Computed values

At the DFT-LDA level, monoclinic Cd3InGaSnO8 [Cm] shows an electron effective mass of 0.14 m_e.
At the DFT-LDA level, trigonal InGaSSe [P3m1] shows an electron effective mass of 0.11 m_e.
At the PBE+D3(BJ) level, monoclinic HfSSe [C2/m] (remark: doubtful) shows an electron effective mass of 0.43 m_e.
According to TPSS, In2Ga2AlP5 [Imm2] has an electron effective mass of 0.17 m_e.
At the PBE+D3 level, rhombohedral Li7AgAuN3 [R3m] shows an electron effective mass of 0.21 m_e.
At the DFT (PBEsol) level, Y2SiGeO7 [Cm] shows an electron effective mass of 0.48 m_e.
In the lab, GaSe (phase not stated) shows an electron mass of 0.3 m_e (along c, direct-gap conduction band minimum). According to GLLB-SC, 3R-GaSe has an electron effective mass of 0.15 m_e.
At the DFT (PBEsol) level, trigonal Mg3Zn2CdS3Se3 [P31m] shows an electron effective mass of 0.15 m_e.
At the GLLB-SC level, trigonal Mg3Cd3S3Te2Se [P31m] shows an electron effective mass of 0.20 m_e.
At the PBE+D3(BJ) level, rhombohedral MoSeTe [R3m] shows an electron effective mass of 0.53 m_e.
At the DFT (PBE) level, Li8Se3SO16 [P1] shows an electron effective mass of 0.84 m_e.
At the DFT (PBEsol) level, trigonal Cu2GaAlO4 [P-3m1] shows an electron effective mass of 0.54 m_e.